Simulation summary

## Ag2 Al1 Li1 (Fm-3m, cubic)
WC results
density of states within about 0.2 eV of the Fermi energy: 0.270 states/eV per atom
⟨v_F⟩: 12.25 10⁵ m/s

## As2 B5 N3 (Imm2, orthorhombic)
DFT-LDA results
density of states within about 0.2 eV of the Fermi energy: 0.029 states/eV per atom

## Al2 As1 B2 N3 (Cmm2, orthorhombic)
r²SCAN results
density of states within about 0.2 eV of the Fermi energy: 0.067 states/eV per atom

## A15 V3Sb (Pm-3n)
HSE12s results
density of states within about 0.2 eV of the Fermi energy: 0.294 states/eV per atom

## C11b Cr2Al (I4/mmm), +2% uniaxial strain along [100]
HSE12 results
density of states within about 0.2 eV of the Fermi energy: 0.382 states/eV per atom
⟨v_F⟩: 5.719 10⁵ m/s
total energy per atom referenced to zero strain: 5.611 meV/atom
uniaxial stress σ (positive in tension): 7.173 GPa

## C2 Si2 Ti3 V1 (P3m1, trigonal)
GGA-PBEsol results
density of states within about 0.2 eV of the Fermi energy: 0.537 states/eV per atom
G_VRH: 119.2 GPa
E_VRH: 295.1 GPa
elastic stiffness c11: 302.9 GPa
elastic stiffness c12: 117.3 GPa
elastic stiffness c13: 126.2 GPa

## Cd1 In1 Sc2 (Fm-3m, cubic)
HSE results
density of states within about 0.2 eV of the Fermi energy: 0.585 states/eV per atom
⟨v_F⟩: 3.842 10⁵ m/s

## Cd1 Zr5 (P4/mmm, tetragonal)
DFT-LDA results
density of states within about 0.2 eV of the Fermi energy: 1.173 states/eV per atom

## D019 WCo3 (P63/mmc)
r²SCAN+rVV10 results
density of states within about 0.2 eV of the Fermi energy: 0.605 states/eV per atom
spin polarization ratio near the Fermi energy: 18.88 %
largest atomic spin magnetic moment: 0.698 Bohr magnetons

## Ba1 Ga1 Pt1 (P63/mmc, hexagonal)
PBEsol+SOC results
remark: doubtful
density of states within about 0.2 eV of the Fermi energy: 0.705 states/eV per atom

## Mg1 Rh2 Zn1 (Fm-3m, cubic)
r²SCAN+SOC results
density of states within about 0.2 eV of the Fermi energy: 0.627 states/eV per atom
⟨v_F⟩: 5.671 10⁵ m/s

## As1 Ru1 Ti1 (P-62m, hexagonal)
r²SCAN results
density of states within about 0.2 eV of the Fermi energy: 0.728 states/eV per atom

## Co1 Ga1 Mn2 (F-43m, cubic), biaxially strained by +3.6% in the (001) plane
r²SCAN results
density of states within about 0.2 eV of the Fermi energy: 0.315 states/eV per atom
⟨v_F⟩: 5.357 10⁵ m/s
spin polarization ratio near the Fermi energy: 38.25 %
largest atomic spin magnetic moment: 3.677 Bohr magnetons
total energy per atom referenced to zero strain: 8.810 meV/atom
average in-plane stress (σ_xx + σ_yy)/2 (tensile > 0): 3.358 GPa

## ZrNbSb (I4/mmm)
TM results
density of states within about 0.2 eV of the Fermi energy: 0.569 states/eV per atom

## Zr2RuIn (P4/mmm), at 4 GPa
WC results
density of states within about 0.2 eV of the Fermi energy: 0.789 states/eV per atom
⟨v_F⟩: 2.717 10⁵ m/s

## Ag1 Cu1 Li1 (P3m1, trigonal), fixed PdAgCu cell
HSEsol+SOC results
density of states within about 0.2 eV of the Fermi energy: 0.234 states/eV per atom
⟨v_F⟩: 12.26 10⁵ m/s

## Au2 Pd1 Zn2 (R-3m, rhombohedral)
HLE17 results
density of states within about 0.2 eV of the Fermi energy: 0.244 states/eV per atom

## In3 Zr1 (I4/mmm, tetragonal), biaxially strained by +1.2% in the (001) plane
r²SCAN results
density of states within about 0.2 eV of the Fermi energy: 0.359 states/eV per atom
⟨v_F⟩: 6.427 10⁵ m/s
total energy per atom referenced to zero strain: 3.938 meV/atom
average in-plane stress (σ_xx + σ_yy)/2 (tensile > 0): 2.184 GPa

## Al1 Hf2 Ti1 (Fm-3m, cubic)
GGA-PBEsol results
density of states within about 0.2 eV of the Fermi energy: 1.248 states/eV per atom
⟨v_F⟩: 2.220 10⁵ m/s
spin polarization ratio near the Fermi energy: 12.45 %
G_VRH: 27.27 GPa
E_VRH: 75.68 GPa
elastic stiffness c11: 120.1 GPa

## As1 Ta1 Y1 (I4/mmm, tetragonal), (001) biaxial strain, ε_∥ = +2.25%, ε_⊥ = 0
MS-B86bl results
density of states within about 0.2 eV of the Fermi energy: 0.629 states/eV per atom
total energy per atom referenced to zero strain: 18.08 meV/atom
average in-plane stress (σ_xx + σ_yy)/2 (tensile > 0): 6.067 GPa

## MoVN (P3m1), on the lattice of TiVN
r²SCAN results
density of states within about 0.2 eV of the Fermi energy: 0.741 states/eV per atom
⟨v_F⟩: 4.836 10⁵ m/s
ħω_p (directional average): 6.760 eV
basal-plane Drude plasma energy ħω_p: 6.566 eV
free-carrier plasma energy in the c direction: 7.131 eV
ρ × λ (directional average): 5.757 10⁻¹⁶ Ω m²

## columbium (Fddd, orthorhombic)
r²SCAN results
density of states within about 0.2 eV of the Fermi energy: 1.062 states/eV per atom
⟨v_F⟩: 5.842 10⁵ m/s

## Sr2MgAlIn2 (Cm)
r²SCAN results
density of states within about 0.2 eV of the Fermi energy: 0.381 states/eV per atom

## ZrAgZn2 (Fm-3m)
r²SCAN results
density of states within about 0.2 eV of the Fermi energy: 0.425 states/eV per atom
⟨v_F⟩: 5.438 10⁵ m/s
ħω_p (directional average): 4.828 eV
ρ × λ (directional average): 12.79 10⁻¹⁶ Ω m²

## Ba2SnGe (Amm2), +0.75% biaxial strain in the (001) plane
r²SCAN+SOC results
density of states within about 0.2 eV of the Fermi energy: 0.295 states/eV per atom
⟨v_F⟩: 3.092 10⁵ m/s

## Se6 Sn2 Zr1 (R-3, rhombohedral)
optB88-vdW results
density of states within about 0.2 eV of the Fermi energy: 0.160 states/eV per atom

## Y2PtP (Amm2)
r²SCAN results
density of states within about 0.2 eV of the Fermi energy: 0.393 states/eV per atom
⟨v_F⟩: 4.619 10⁵ m/s
ħω_p (directional average): 3.518 eV
ρ × λ (directional average): 22.42 10⁻¹⁶ Ω m²

## Al2 Cu1 (Pmmm, orthorhombic)
BEEF-vdW results
remark: doubtful: it relaxed to a cell whose proportions differ from the given one's by over 8%
density of states within about 0.2 eV of the Fermi energy: 0.338 states/eV per atom

## Mo1 Nb1 Pd1 Ta1 (F-43m, cubic)
MS2 results
density of states within about 0.2 eV of the Fermi energy: 1.122 states/eV per atom
⟨v_F⟩: 3.466 10⁵ m/s

## Ge2 Zn1 (Fm-3m, cubic)
GGA-PBEsol results
remark: doubtful: the k-mesh, or the interpolation on it, may be too coarse
density of states within about 0.2 eV of the Fermi energy: 0.188 states/eV per atom
⟨v_F⟩: 6.330 10⁵ m/s

## Ir3 Pt1 Sc4 (I4/mmm, tetragonal)
HSE results
density of states within about 0.2 eV of the Fermi energy: 0.275 states/eV per atom

## Ag5 Cu1 (Pmmm, orthorhombic)
GGA-PBEsol results
density of states within about 0.2 eV of the Fermi energy: 0.267 states/eV per atom
ħω_p (directional average): 8.765 eV
ρ × λ (directional average): 8.443 10⁻¹⁶ Ω m²